Simulation summary

Compound  Case  Functional  Result
WSeTe  two-dimensional (2D) nanosheet, parallel bilayer, Te-on-Se stacking  PBE+D3(BJ)  lattice constant a 3.386 Å; mean distance to the nearest neighbour 2.603 Å; height between the outermost atoms 10.82 Å; spacing of the two layers' centres 7.301 Å
molybdenum telluride (MoTe2)  two-dimensional (2D) nanosheet  LDA  computed band gap 1.16 eV